First-principles data

According to PBEsol, CdSnTe2 (R-3m) has a ρλ figure of merit for basal-plane transport of 28.86 10⁻¹⁶ Ω m² and a ρ × λ parallel to the c axis of 27.86 10⁻¹⁶ Ω m².
At the HSE06+D3(BJ) level, 1T-HfS2 (P-3m1) (+1.5% biaxial strain in the (0001) plane) shows a theoretical minimum vertical band gap of 2.576 eV, an energy relative to the unstrained structure of 5.061 meV/atom and a ⟨σ∥⟩ (tension positive) of 2.665 GPa.